{"formula": "Bi2SiTe4", "sg": "R-3m", "case": "(0001) surface", "xc": "r2SCAN+rVV10", "γ_surf [J m⁻²]": 0.16}
{"formula": "Lu2In2Te3Se", "sg": "R3m", "case": "(11-20) surface", "xc": "r2SCAN", "γ_surf [J m⁻²]": 0.50}
{"formula": "WMo2Se2S4", "sg": "R3m", "case": "(0001)-oriented surface", "xc": "r2SCAN+rVV10", "γ_surf [J m⁻²]": 0.19}
{"formula": "CaIn2O4", "sg": "Fd-3m", "case": "(210)-oriented surface", "xc": "r2SCAN", "remark": "may be polar", "γ_surf [J m⁻²]": 1.47}
{"formula": "Sc3Zn3O", "sg": "Fd-3m", "case": "(311) surface", "xc": "r2SCAN", "γ_surf [J m⁻²]": 1.62}
{"formula": "Sc4GaGe3O4", "sg": "P-4m2", "case": "(103)-oriented surface", "xc": "r2SCAN", "γ_surf [J m⁻²]": 0.97}
{"formula": "Pt5Ga3", "sg": "Cmmm", "case": "(111)-oriented surface", "xc": "r2SCAN", "γ_surf [J m⁻²]": 1.39}
{"formula": "Nb19Ge5", "sg": "Pmmm", "case": "(100)-oriented surface", "xc": "r2SCAN", "γ_surf [J m⁻²]": 2.21}
{"formula": "SrAuAl4", "sg": "Cmcm", "case": "(041)-oriented surface", "xc": "r2SCAN", "remark": "perhaps lowered by a distortion", "γ_surf [J m⁻²]": 0.87}
{"formula": "K2PrSbS4", "sg": "Cm", "case": "(11-3)-oriented surface", "xc": "r2SCAN+rVV10", "γ_surf [J m⁻²]": 0.40}
{"formula": "CdAl2Te4", "sg": "Pmm2", "case": "(001) surface", "xc": "r2SCAN+rVV10", "γ_surf [J m⁻²]": 0.43}
{"formula": "W2ReC3", "sg": "R32", "case": "(12-32)-oriented surface", "xc": "r2SCAN", "γ_surf [J m⁻²]": 4.00}
{"formula": "OsPtP4", "sg": "P21", "case": "(001)-oriented surface", "xc": "r2SCAN", "remark": "may be polar", "γ_surf [J m⁻²]": 1.37}
{"formula": "ZrNb2C3", "sg": "I4/mmm", "case": "(001) surface", "xc": "r2SCAN", "γ_surf [J m⁻²]": 1.63}
{"formula": "Li2Te", "sg": "P63/mmc", "case": "(10-13)-oriented surface", "xc": "r2SCAN+rVV10", "remark": "perhaps lowered by a distortion", "γ_surf [J m⁻²]": 0.37}
{"formula": "YWB4", "sg": "Cmmm", "case": "(131)-oriented surface", "xc": "r2SCAN+rVV10", "γ_surf [J m⁻²]": 2.74}
{"formula": "Au3TiTa3O11", "sg": "R-3c", "case": "(11-26)-oriented surface", "xc": "r2SCAN", "γ_surf [J m⁻²]": 1.04}
{"formula": "HfTa8MoGa2", "sg": "Cccm", "case": "(001)-oriented surface", "xc": "r2SCAN", "γ_surf [J m⁻²]": 2.43}
{"formula": "LiCoBeSi", "sg": "F-43m", "case": "(110) surface, no spin", "xc": "r2SCAN", "γ_surf [J m⁻²]": 1.39}
{"formula": "TiO2", "sg": "Pbcn", "case": "(011)-oriented surface", "xc": "r2SCAN", "γ_surf [J m⁻²]": 1.08, "experimental value": "TiO2 (rutile, P42/mnm): mean surface energy 2.2 J/m² (calorimetry)"}
{"formula": "Ag2MgSiTe4", "sg": "I-4", "case": "(110) surface", "xc": "r2SCAN+rVV10", "γ_surf [J m⁻²]": 0.52}
{"formula": "RhSn", "sg": "Pnma", "case": "(102)-oriented surface", "xc": "r2SCAN", "γ_surf [J m⁻²]": 1.47}
{"formula": "spinel MgCo2O4", "case": "(311)-oriented surface, non-spin-polarized", "xc": "r2SCAN", "γ_surf [J m⁻²]": 2.19}
{"formula": "MgCoRhS4", "sg": "Imma", "case": "(110)-oriented surface, non-spin-polarized", "xc": "r2SCAN", "γ_surf [J m⁻²]": 0.83}